Computed values

| formula | case | theory | remark | result |
|---|---|---|---|---|
| α-cristobalite SiO2(101) with 4.9 single silanols per nm² | etch step (*NH)2(*O)SiF + HCl(g) → (*NH)(*O)SiClF···*NH2 (HCl adding across the Si-N back bond; NH in place of two of the site's O neighbours), 1.63 nm² cell | HSE06-D3(BJ)//r²SCAN+rVV10 | not checked against measurements | pre-reaction adsorption energy, negative for a bound state -0.39 eV; reaction energy relative to the separated reactants -0.05 eV |
| otherwise H-passivated Si(001)-2×1 surface | reaction Ge2H6(g) → GeH3* + GeH3* (dissociative adsorption; GeH3 goes to the Si atom and GeH3 to the As atom) at the two atoms of one dimer (bare Si and bare As), lateral cell area of 2.36 nm² | r²SCAN+rVV10 | not checked against measurements | adsorption energy prior to reaction, negative for binding -0.41 eV; reaction energy from separated reactants to product -0.53 eV |
| bare a-InGaZnO$_{4}$ | reaction NH3 → NH2* + H* (dissociative adsorption), lateral cell size 1.16 nm² | RPBE//r²SCAN+rVV10 | not checked against measurements; one patch of a glass that a learned potential made | adsorption energy prior to reaction (negative values indicate binding) -1.10 eV; reaction energy ΔE (separated reactants → product) -0.72 eV; reaction energy (from the separated reactants to the product, at the best site found) -1.02 eV |
| Ru(0001)-(2×2)-O surface (0.25 ML, hcp sites) | reaction Pt(MeCp)Me3 → C9H15Pt* + H* (dissociative adsorption), lateral cell area of 1.01 nm² | r²SCAN+rVV10 | not checked against measurements | adsorption energy prior to reaction, negative for binding -1.27 eV; reaction energy from separated reactants to product -0.53 eV; reaction energy for the lowest-energy site found, from separated reactants to product -0.86 eV |
| H:GaP(001)-2×2 | reaction In(CH3)3(g) + H* → In(CH3)2* + CH4(g) (exchange with a surface group; the molecule's C atom bonds to the surface group's H atom, and the rest of the molecule stays on the surface) at a surface P atom, every dimer bearing a single H, lateral cell area of 1.18 nm² | r²SCAN+rVV10 | not checked against measurements | adsorption energy prior to reaction, negative for binding -0.95 eV; overall reaction energy, from separated reactants to separated products -1.66 eV; reaction energy from separated reactants to adsorbed products, before desorption -1.85 eV; desorption energy of the gas-phase product 0.19 eV |
| H-terminated Ge(100)-(2×1) with one H per dimer atom | reaction Ge-H* + AlMe2(OiPr) → Ge-AlMe(OiPr)* + CH4 (ligand exchange on a hydrogen-ended surface), lateral cell area of 1.28 nm² | RPBE//r²SCAN+rVV10 | not checked against measurements | adsorption energy prior to reaction, negative for binding 0.38 eV; overall reaction energy, from separated reactants to separated products -0.57 eV; reaction energy from separated reactants to adsorbed products, before desorption -0.36 eV; desorption energy of the gas-phase product -0.22 eV |
| Si(111) capped by a monolayer of F, one on each topmost Si | etch step (*Si)SiF3 + H(g) → *Si• + SiHF3(g) (H• breaking the last Si-Si back bond; once the site has reacted with 2 F2), A = 1.15 nm² per surface cell | HSE06-D3(BJ)//r²SCAN+rVV10 with a CCSD(T) cluster correction | not checked against measurements; an adsorbed atom starts beneath the surface | pre-reaction adsorption energy, negative for a bound state 0.00 eV; net reaction energy including product desorption, relative to the separated reactants -2.26 eV |
| H-covered 4H-SiC(0001) with bilayer steps | reaction SiH2(g) + H* → SiH3* (insertion in a surface bond) at a surface C atom at a step's edge, 2.62 nm² cell | HSE06-D3(BJ)//r²SCAN+rVV10 | not checked against measurements; a structure isn't fully relaxed | adsorption energy prior to reaction, negative for binding -0.43 eV; reaction energy from separated reactants to product -2.53 eV |